DFT results

Task: estimate the HSE06 on r2SCAN geometries result for an In atom (neighbours O at 2.09, 2.10, 2.13, 2.19 and 2.21 Å; H at 2.23 Å; nearest metal Ga at 2.95 Å; 2.23 Å from the defect) at an O vacancy holding two H (charge +1; as two H on metals; the missing O was bonded to 2 In, 1 Ga and 1 Zn; nearest metals Ga at 1.7 Å, Zn at 2.0 Å, In at 2.6 Å, In at 2.9 Å and Ga at 3.1 Å) in low-density a-InGaZnO₄ (ρ = 5.53 g/cm³) (remark: a learned potential made the glass; the structure isn't a minimum in HSE06; this form is never the stable one in HSE06).
Answer: s contribution to the local spin moment in the PAW sphere -0.002 electrons, α minus β p-electron population in the atom's PAW sphere -0.002 electrons and net spin of d character in the atom's projector augmented-wave sphere 0.004 electrons